Computed values

NiIn₃₆Te₁₇Se₁₈ (P3m1)
functional: r²SCAN+rVV10
net magnetic moment μ: 0.00 μ_B/atom

La₂O₂(O₂) (C2/m), (111̄) slab
functional: DFT (r2SCAN)
ionization potential: 4.98 eV

Cu₁₆MgZn₇Ge₈S₃₂ (P4̄2m)
functional: r²SCANh
net magnetic moment μ: 0.00 μ_B/atom

Zr₃Te₂S₄ (C2/m)
functional: the study of doping limits (r²SCAN+rVV10, against HSE06's band edges)
E_CBM − E_pin for n-type doping: -1.12 eV

KPN₂ (I4̄2d)
functional: r²SCAN+rVV10
ΔHf: -0.78 eV/atom

NiPdSi₂ (P2₁/m), dilute-limit Bi incorporation
functional: DFT (r2SCAN)
dissolution energy of bismuth: 1.86 eV
heat of solution of bismuth at its solubility limit: 1.86 eV
ΔV_rel(Bi): 14.7 Å^3

Zr₂PbC MAX phase
functional: r²SCAN+rVV10
ΔHf: -0.82 eV/atom

NbGaSi (Fdd2), (010) surface
functional: DFT (r2SCAN)
WF: 3.76 eV

Al₂IrO₆ (P4₂/mnm), (110) slab
functional: DFT (r2SCAN)
WF: 6.92 eV

TaNb₃In₂C₂ (P3m1), (101̄0) slab
functional: r²SCAN+rVV10
surface formation energy: 2.17 J m-2

Zr₃Ta₂C₅ (R3̄m), interstitial Ga (Gaᵢ)
functional: DFT (r2SCAN)
remark: with one C atom pushed out of its site
lattice volume expansion due to a single gallium interstitial: 20.9 Å^3

In₇CrAs₈S₃₂ (C2)
functional: r²SCAN+rVV10
remark: the magnetic order is undecided
net magnetic moment μ: 0.06 μ_B/atom